PBEsol on r2SCAN geometries gives the model's 5 Al atoms bonded to five O and one N in the amorphous Al2O3 in a stack of amorphous Al$_2$O$_3$ film with TaN(001) top and bottom electrodes (remark: atoms' shifts narrowly missed their lab check; one small model of the interface; the stack has a lower, rebuilt form; the shift's zero is unsure by a few tenths of an eV; the frozen core made Al's shifts 12% off in test molecules) a mean aluminum 2p core-level binding-energy shift (initial state) from the average over the amorphous Al$_2$O$_3$ region 3 to 5.5 Å from the metal of 0.08 eV, a minimum initial-state ΔE$_B$(Al 2p) relative to the mean E$_B$ at 3–5.5 Å from the metal in amorphous Al$_2$O$_3$ of -0.50 eV and an Al 2p ΔBE (initial state, max) vs. the a-Al$_2$O$_3$ average at 3–5.5 Å from the metal of 0.46 eV.